Simulation summary

Within r2SCAN, N replacing Si at a full screw dislocation in Si (Fd-3m, #227) (Burgers vector 1/2⟨110⟩, line along ⟨110⟩, core structure: glide set, reconstructed with a double period, one defect per 15.4 Å of line) is found to have a d_min(N–X) in bulk, X = any neighboring atom, charge state 0 of 1.84 angstrom, a Löwdin charge of N in the bulk, charge state 0 of -0.86 e, a local magnetic moment of N in the bulk host, charge state 0 (Hirshfeld partitioning) of 0.07 Bohr magnetons and a relaxation volume in the bulk, charge state 0 of -18.7 Å³.